First-principles data

With GGA-PBEsol, we obtain for the band of the S-H stretch of SH bonded to Zn (mixed with the free S-H stretch of hydrogen-bonded SH2 bonded to Zn; one mode per cell) on zinc-blende ZnS(110), with one H2S for each top Zn, a third of them split into SH and H (1.2 nm² cell) a harmonic wavenumber of 2580 cm^-1. Calculations on N-site S neighboring a missing Ga atom in GaN (charge -2, Cs symmetry, local vibrational mode: the 2nd highest of 4, in a phonon gap) with HSE06 at r²SCAN's lattice (remark: its lab check passed, but had no case like this) yield a harmonic wavenumber of 397 cm^-1. With rev-vdW-DF2, we obtain for the band of the skeletal bend at Al bonded to C and three O (mixed with the rock of CH3 bonded to C; one mode per cell) at the reacting site after the step O-SiMe3* + [AlMe2(OiPr)]2 → O-Al2Me3(OiPr)2* + SiMe4 (earlier: SiMe3(NMe2) binds at O-H and loses NMe2 as HNMe2) on Q³ α-cristobalite SiO2(101) surface (4.9 SiOH nm⁻²) (1.6 nm² supercell) (remark: such values missed their lab check in r2SCAN+rVV10; the product may have lower forms; less sure, as it couples to atoms that were held) a harmonic wavenumber of 333 cm^-1. With r²SCAN+rVV10, we obtain for the band of the bend of OH bonded to Sn (one mode per cell) at the reacting site after the step O-SnMe3* + H2O → O-SnMe2(OH)* + CH4 (earlier: SnMe4 binds at O-H and loses Me as CH4) on amorphous InGaZnO4 surface with 6.9 OH groups per nm² (1.2 nm² supercell) (remark: such values missed their lab check in r2SCAN+rVV10; one small patch, and a learned potential made the glass; the product may have lower forms) a harmonic wavenumber of 1125 cm^-1 and a harmonic frequency of the deuterated isotopologue (D replacing H) of 824 cm^-1. Calculations on As-site S neighboring interstitial H in GaAs (charge 0, C3v symmetry, local vibrational mode: the 2nd highest of 4, a bend or wag of H across its bond to Ga, 2-fold degenerate) with PBEsol at r²SCAN's lattice yield a harmonic mode frequency ω (64-site supercell, Brillouin zone sampled at one point) of 741 cm^-1. With r²SCAN+rVV10, we obtain for the band of the rock of CH3 bonded to Al (mixed with the Al-C stretch of CH3 bonded to Al; 2 modes per cell) at the reacting site before the step Cl* + AlMe2* → AlMe2Cl (earlier: AlMe2Cl monomer dissociates at its bond to Cl) on pristine Rh(111) slab (1.0 nm² supercell) (remark: such values missed their lab check in r2SCAN+rVV10) a harmonic freq. (intensity-weighted avg.) of 647 cm^-1 and a harmonic frequency of the deuterated isotopologue (D replacing H) of 507 cm^-1. With GGA-PBEsol, we obtain for the band of the up-and-down vibration of H bonded to three Ru (one mode per cell) at the reacting site after the step SiHMe3 → SiMe3* + H* on pristine Ru(0001) slab (1.0 nm² supercell) (remark: such values missed their lab check in r2SCAN+rVV10; the product may have lower forms) a harmonic wavenumber of 1194 cm^-1. With PBEsol at r²SCAN's lattice, we obtain for Si-site Al neighboring antisite Si on the Hf sublattice in HfSiO4 (No. 141) (charge -2, C1 symmetry, local vibrational mode: the highest of 2, in a phonon gap) (remark: its lab check passed, but had no case like this) a harmonic wavenumber of 812 cm^-1. With r²SCAN, we obtain for P on Si's site next to interstitial F in 4H-SiC (P63mc) (4H polytype, charge 0, Cs symmetry, local vibrational mode: the 2nd highest of 2 found about its light atoms, mostly of atoms other than the defect's P and F, in a phonon gap) (remark: its lab check passed, but had no case like this; further local modes may be missing) a harmonic wavenumber of 675 cm^-1. Calculations on the band of the antisymmetric Ge-Si stretch of SiH bonded to two Ge and Si (mixed with the motion of the slab's own bonds; one mode per cell) at the reacting site after the step SiH2* → SiH* + H* (bridging neighbouring atoms of two dimers in one row (Ge and Ge)) on otherwise clean Si(001)-2×1, with its top layer of Ge (2.4 nm² supercell) with rev-vdW-DF2 (remark: the product may have lower forms) yield a harmonic wavenumber of 324 cm^-1. Calculations on the band of the antisymmetric Si-C stretch of CH3 bonded to Si (mixed with the Al-O stretch of OH bonded to two Al; 2 modes per cell) at the reacting site before the step O-SiMe3* + Al2Me6 → O-Al2Me5* + SiMe4 (earlier: SiMe3(NMe2) binds at O-H and loses NMe2 as HNMe2) on OH-terminated α-Al2O3(0001) with 15.3 bridging OH nm⁻² (1.4 nm² supercell) with rev-vdW-DF2 (remark: such values missed their lab check in r2SCAN+rVV10) yield a harmonic freq. (intensity-weighted avg.) of 648 cm^-1. Calculations on the band of the symmetric N-H stretch of weakly hydrogen-bonded NH2 bonded to Si (one mode per cell) at the reacting site after the step N-H* + Ru(EtCp)(dmpd) → N-Ru(EtCp)* + Hdmpd (dmpd = 2,4-dimethylpentadienyl) on (0001) face of beta-Si3N4 carrying 6.0 NH2 sites and 6.0 NH sites per nm² (1.5 nm² supercell) with GGA-PBEsol (remark: such values missed their lab check in r2SCAN+rVV10; the product may have lower forms) yield a harmonic wavenumber of 3337 cm^-1. With r²SCAN, we obtain for substitutional N neighboring a single vacancy in Ge (at the measured lattice, charge -3, C3v symmetry, local vibrational mode: the only one, 2-fold degenerate) (remark: a nearby empty level may soften the modes too much) a harmonic wavenumber of 543 cm^-1, a harmonic mode frequency ω (64-site supercell, Brillouin zone sampled at one point) of 547 cm^-1 and a harmonic frequency ω with nitrogen-15 substituted for the defect's nitrogen-14 atom of 526 cm^-1. With r²SCAN, we obtain for Hf-site W neighboring interstitial H in monoclinic HfO2 (No. 14) (charge 0, C1 symmetry, local vibrational mode: the 3rd highest of 3, a bend or wag of H across its bond to W) a harmonic wavenumber of 1066 cm^-1. With rev-vdW-DF2, we obtain for the band of the symmetric C-H stretch of CH3 bonded to three Mo (one mode per cell) at the reacting site after the step AlMe2(OiPr) → AlMe(OiPr)* + Me* on pristine Mo(110) slab (1.1 nm² supercell) (remark: such values missed their lab check in r2SCAN+rVV10; the product may have lower forms) a harmonic wavenumber of 2644 cm^-1. With rev-vdW-DF2, we obtain for the band of the Hf-O stretch of O bonded to Hf and three In (mixed with the symmetric In-O stretch of O bonded to Hf and three In; one mode per cell) at the reacting site after the step O-H* + HfCl4 → O-HfCl3* + HCl on hydroxyl-terminated bixbyite In2O3(111) with 3.4 bridging OH groups per square nanometer (1.8 nm² supercell) (remark: such values missed their lab check in r2SCAN+rVV10; noisy force constants; the product may have lower forms) a harmonic wavenumber of 665 cm^-1. With r²SCAN, we obtain for N on Se's site next to N on Se's site in 2H-WSe2 (P63/mmc) (2H polytype, at the measured lattice, charge 0, Cs symmetry, local vibrational mode: the 8th highest of 8, mostly of atoms other than the defect's N and N, in a phonon gap) (remark: its lab check passed, but had no case like this) a harmonic wavenumber of 160 cm^-1. With r²SCAN+rVV10, we obtain for the band of the C-C stretch of CH bonded to two C and Ru (the higher in wavenumber of 2 such; 2 modes per cell) at the reacting site after the step RuCp2 → Ru(C5H5)* + C5H5* on pristine Cu(111) slab (0.9 nm² supercell) (remark: such values missed their lab check in r2SCAN+rVV10; the product may have lower forms) a harmonic freq. (intensity-weighted avg.) of 1370 cm^-1 and a harmonic frequency of the deuterated isotopologue (D replacing H) of 1337 cm^-1. Calculations on a gain peak (mostly the antisymmetric deformation of CH3 bonded to N; the lower in wavenumber of 2 such) in the infrared difference spectrum (after less before, reacting groups only, field normal to the surface, 20 cm-1 line width) of the step Hf(NMe2)4 → Hf(NMe2)3* + NMe2* on pristine Ir(111) slab (1.0 nm² supercell) with r²SCAN+rVV10 (remark: such values missed their lab check in r2SCAN+rVV10; the product may have lower forms) yield a harmonic wavenumber of 1422 cm^-1. Calculations on the band of the antisymmetric Al-O stretch of O bonded to three Al (the lower in wavenumber of 2 such; one mode per cell) at the reacting site after the step MoO2Cl2 → MoOCl2* + O* on pristine Al(111) slab (1.1 nm² supercell) with rev-vdW-DF2 (remark: such values missed their lab check in r2SCAN+rVV10; the product may have lower forms) yield a harmonic wavenumber of 520 cm^-1. With PBEsol at r²SCAN's lattice, we obtain for N on P's site next to P on In's site in zinc-blende InP (F-43m) (charge 0, C3v symmetry, local vibrational mode: the 3rd highest of 7 found about its light atoms) (remark: further local modes may be missing) a harmonic mode frequency ω (64-site supercell, Brillouin zone sampled at one point) of 353 cm^-1. Calculations on Y-site Al neighboring Y-site Ge in C-type Y2O3 (charge -1, C1 symmetry, local vibrational mode: the highest of 3 found about its light atoms, mainly a stretch of O-Al) with RPBE at r²SCAN's lattice (remark: its lab check passed, but had no case like this) yield a harmonic wavenumber of 655 cm^-1. With r²SCAN, we obtain for B on Al's site next to Ca on Al's site in wurtzite AlN (P63mc) (charge +1, C1 symmetry, local vibrational mode: the 2nd highest of 2) (remark: may lie within the host's longitudinal optical band) a harmonic wavenumber of 940 cm^-1 and an ω_harm (defect B: ¹¹B → ¹⁰B) of 965 cm^-1. Calculations on a loss peak (mostly the O-H stretch of hydrogen-bonded OH bonded to two Zr) in the infrared difference spectrum (after less before, reacting groups only, field normal to the surface, 20 cm-1 line width) of the step O-H* + SiMe3(NMe2) → O-SiMe3* + HNMe2 on hydroxylated monoclinic ZrO2(001), with 7.5 bridging OH per nm² (1.1 nm² cell) with r²SCAN+rVV10 (remark: such values missed their lab check in r2SCAN+rVV10; the product may have lower forms) yield a harmonic wavenumber of 3542 cm^-1. With RPBE at r²SCAN's lattice, we obtain for Si-site P neighboring Si-site P in zircon-type ZrSiO4 (charge 0, Cs symmetry, local vibrational mode: the only one) (remark: its lab check passed, but had no case like this; the structure may be metastable in r2SCAN; may lie within the host's longitudinal optical band) a harmonic wavenumber of 1107 cm^-1. With rev-vdW-DF2, we obtain for the band of the antisymmetric W-O stretch of O bonded to Mo and two W (one mode per cell) at the reacting site before the step MoO2Cl* → MoO2* + Cl* (earlier: MoO2Cl2 dissociates at its bond to Cl) on pristine W(110) slab (1.1 nm² supercell) (remark: such values missed their lab check in r2SCAN+rVV10; other bonds also changed, which the equation doesn't show) a harmonic wavenumber of 311 cm^-1.